With ωB97M-V//r2SCAN+rVV10, we obtain for the reaction Al(acac)2* + F* + Hacac(g) → Al(acac)3* + HF(g) at a top Al atom (originally bonded to 3 F and 3 O) on surface-fluorinated α-Al₂O₃(0001), 10.2 F nm⁻² (in a rebuilt form of the surface, 1.37 nm² cell) (remark: not checked against measurements; a state may be metastable; crowded by its periodic images; the starting site has a lower form; the surface has many rebuilt forms, and lower ones may exist) a ΔE_rxn for the ligand-uptake step of -0.07 eV.

Calculations on an P atom occupying an Ta site in amorphous Ta₄N₅ (mean over sites) with RPBE on r2SCAN geometries (remark: not checked against measurements; a learned potential made the glass; sites were chosen for an easy hop of the host's atom) yield an energy barrier for hopping into an adjacent Ta vacancy of 1.08 eV.